formula; case; functional; remark; result
isolated slab with 4 metal-atom layers built from bulk ferroelectric Pca21 HfO2 in the (100) orientation; c-axis polarization, 2 H2O added to each side of the slab, in-plane cell area 25 Å²; one-shot HSE06 on r2SCAN+rVV10 orbitals and geometries; "not checked against measurements; sensitive to the arrangement of H; the k-mesh can miss a band edge"; "energy from the valence band maximum to the vacuum level (average of both surfaces) 6.81 eV; Eea averaged over the two sides 0.65 eV; computed Eg (counting any surface states) 6.16 eV"
fluorinated bixbyite In2O3(111) surface (10.1 F/nm²); "surface In atom (bonded to 4 F and 3 O; 2.1 Å below the surface's top heavy atom)"; PBEsol ΔSCF on r2SCAN+rVV10 geometries; "its lab check passed, but had no case like this; one of several forms of this termination; its calibration, in a metal, may not carry over"; vacuum-referenced In 3d5/2 core-level binding energy calibrated against one experimental peak 451.35 eV
isolated neutral Ca–Cr diatomic system; most stable electronic state found; scalar-relativistic r2SCAN; -; "relative energy E_rel of the second-lowest vs. the lowest electronic configuration found at 1.5 Å 0.27 eV; relative energy E_rel of the second-lowest vs. the lowest electronic configuration found at 1.6 Å 0.14 eV; relative energy E_rel of the second-lowest vs. the lowest electronic configuration found at 1.8 Å 0.65 eV; relative energy E_rel of the second-lowest vs. the lowest electronic configuration found at 2 Å 0.37 eV; relative energy E_rel of the second-lowest vs. the lowest electronic configuration found at 2.2 Å 0.07 eV; relative energy E_rel of the second-lowest vs. the lowest electronic configuration found at 2.4 Å 0.43 eV"
Si-doped wurtzite AlN with Si on 6.25% of cation sites and charge-compensating vacancies on 2.08% of cation sites; stress-free, Al44Si3N48 SQS supercell, one configuration; LDA; the same calculation in r2SCAN+rVV10 missed its lab check; "high-frequency relative permittivity ε∞ perpendicular to c 4.47; out-of-plane optical dielectric constant (parallel to c) 4.68"